Calculated properties

## NaLiB₂C₂ (Pmm2)
PET-OMAD-S (machine-learned potential) results
Θ_D (elastic): 968.5 K

## HgSnBi₂ (R-3m)
GGA-PBEsol results
Θ_D (elastic): 134.9 K

## BaAuZnIn (R3m)
GGA-PBEsol results
Θ_D (elastic): 171.1 K

## Fr₂MoOCl₅ (I4mm)
GGA-PBEsol results
Θ_D (elastic): 118.4 K

## Cu₃AgGe₄P₄S₄ (R3m)
GGA-PBEsol results
Θ_D (elastic): 338.7 K

## Sc₂SiGeO₇ (Imma)
SevenNet-l3i5 (machine-learned potential) results
Θ_D (elastic): 795.5 K

## Ca6Si2SO (C2/m)
MACE-MPA-0+D3(BJ) (machine-learned potential) results
Θ_D (elastic): 369.0 K

## Zr₂CoGa (P2₁/m)
GGA-PBEsol results
Θ_D (elastic): 317.6 K

## InGaBSb3 (Imm2)
PET-MAD-S 1.6 (machine-learned potential) results
Θ_D (elastic): 255.8 K

## Ca₂AlF₈ (C2/m)
GGA-PBEsol results
Θ_D (elastic): 422.8 K

## Sr₂Pd₂Ga (Fdd2)
GGA-PBEsol results
Θ_D (elastic): 228.1 K

## Zn₂SiGeP₃Sb (P1)
HSE06 results
Θ_D (elastic): 396.9 K

## In₂GaSb₃ (Imm2)
PET-OMat-S (machine-learned potential) results
Θ_D (elastic): 193.5 K

## Co₄P₄TeSe₃ (Pc)
HSE06 results
Θ_D (elastic): 543.0 K

## BaAg₂SnTeS₂Se (P1)
MACE-MPA-0 (machine-learned potential) results
Θ_D (elastic): 152.9 K

## Cs₂AlH₄F (P4/mmm)
GGA-PBEsol results
Θ_D (elastic): 255.6 K
harmonic mean of the directional hole effective masses: 0.841 m0

## Sc₃ZnS (Cmcm)
r²SCAN results
Θ_D (elastic): 427.4 K

## Li₂Nb₂Se₃S (P3m1)
GGA-PBEsol results
Θ_D (elastic): 391.2 K

## BaZn₂Ge₂O₇ (Cmcm)
MACE-MPA-0 (machine-learned potential) results
Θ_D (elastic): 313.3 K

## TiCu₂ (P6/mmm)
GGA-PBEsol results
Θ_D (elastic): 417.9 K

## TiV₃Rh₄ (I4/mmm)
MACE-MPA-0 (machine-learned potential) results
Θ_D (elastic): 396.5 K

## Cs₄IrS₄ (C2/m)
SevenNet-0 (machine-learned potential) results
remark: not the ground state; doubtful: it relaxed to a cell whose proportions differ from the given one's by over 8%
Θ_D (elastic): 118.1 K

## Y₃RhPd₂In₂Sn (Amm2)
GGA-PBEsol results
Θ_D (elastic): 259.9 K

## Cs₅AuAsP (R3m)
HSE06 results
Θ_D (elastic): 107.0 K